Calculated properties

Q: What does DFT (r2SCAN) give for VMo [Imma] (on the lattice of NbMo)?
A: The average nearest-neighbour interatomic distance is 2.767 Å and the avg. NN distance at the V site (14 neighbors) is 2.977 Å.

Q: What does DFT (r2SCAN) give for tristrontium aluminate [I4/mmm] (biaxially strained by +1.6% in the (001) plane, cell otherwise fixed)?
A: The average nearest-neighbour interatomic distance is 2.050 Å, the d_min(O–first shell) is 1.792 Å and the longest O bond length in the first coordination shell is 1.941 Å.

Task: estimate the DFT (r2SCAN) result for NaAlAsH [P6_3mc] (uniaxial ε_[11-20] = +2%, ε_⊥ = 0).
Answer: average nearest-neighbour interatomic distance 2.057 Å, d_min(Al–first shell) 1.657 Å and longest Al bond length in the first coordination shell 1.657 Å

Task: estimate the DFT (r2SCAN) result for MnAgZnIn [P4mm] (uniaxial ε_[110] = -2.25%, ε_⊥ = 0).
Answer: average nearest-neighbour interatomic distance 2.687 Å, d_min(Ag–first shell) 2.692 Å and longest Ag bond length in the first coordination shell 3.114 Å

Task: estimate the hybrid DFT (HSE06) result for ordered Cd0.75Zn0.25Te [Amm2] (uniaxial ε_[100] = +3%, ε_⊥ = 0).
Answer: average nearest-neighbour interatomic distance 2.779 Å, d_min(Te–first shell) 2.705 Å and longest Te bond length in the first coordination shell 2.872 Å

Q: What does DFT (r2SCAN) give for zinc-blende ZnS [F-43m] (uniaxial ε_[110] = +3%, ε_⊥ = 0)?
A: The average nearest-neighbour interatomic distance is 2.347 Å, the d_min(S–first shell) is 2.347 Å and the longest S bond length in the first coordination shell is 2.365 Å.

Task: estimate the hybrid DFT (HSE06) result for AlPbO3 [P-31m] (uniaxial ε_[11-20] = +1%, ε_⊥ = 0).
Answer: average nearest-neighbour interatomic distance 1.934 Å, d_min(Pb–first shell) 2.070 Å and longest Pb bond length in the first coordination shell 2.071 Å

Task: estimate the DFT (r2SCAN) result for ScAg2Al3 [P6/mmm] (fixed ScCu2Al3 cell).
Answer: average nearest-neighbour interatomic distance 2.581 Å and avg. NN distance at the Ag site (6 neighbors) 2.496 Å

Q: What does DFT (r2SCAN) give for SrCdO2 [Pnma] (fixed SrZnO2 cell)?
A: The average nearest-neighbour interatomic distance is 2.263 Å and the avg. NN distance at the Cd site (4 neighbors) is 2.201 Å.

Task: estimate the DFT (r2SCAN) result for alpha-elemental tantalum (biaxially strained by -1.5% in the (111) plane, cell otherwise fixed).
Answer: average nearest-neighbour interatomic distance 2.826 Å, d_min(Ta–first shell) 2.826 Å and longest Ta bond length in the first coordination shell 2.864 Å

Task: estimate the DFT (r2SCAN) result for magnesium titanium trioxide [Pnma] (fixed MgSiO3 cell).
Answer: average nearest-neighbour interatomic distance 1.868 Å and avg. NN distance at the Ti site (6 neighbors) 1.861 Å

Q: What does DFT (r2SCAN) give for Ga3Al2Bi3Sb2 [C2] (biaxially strained by +2.4% in the (001) plane, cell otherwise fixed)?
A: The average nearest-neighbour interatomic distance is 2.732 Å, the d_min(Ga–first shell) is 2.705 Å and the longest Ga bond length in the first coordination shell is 2.794 Å.